Simulation summary

Pd6Se7Cl (Pm), far pair by vdW-DF3-opt2 => density of states N(E) averaged over approximately E_F ± 0.4 eV 0.567 states/eV per atom
Sn2AgTeSe3 (R-3m), neutral antisite tellurium on the tin sublattice (next to 6 Se), 28-atom host supercell by DFT (PBEsol) => density of states N(E) averaged over approximately E_F ± 0.4 eV 0.379 states/eV per atom
Al5Co2 (P6_3/mmc), zinc incorporated on the cobalt sublattice (6-fold site), on 1 of 8 sublattice sites by DFT (PBEsol) => density of states N(E) averaged over approximately E_F ± 0.4 eV 0.332 states/eV per atom
AuTi4N3 (P6_3/mmc), chlorine incorporated on the nitrogen sublattice (site 1 of 2), 4.17% Cl-doped by r²SCAN+SOC => density of states N(E) averaged over approximately E_F ± 0.4 eV 0.449 states/eV per atom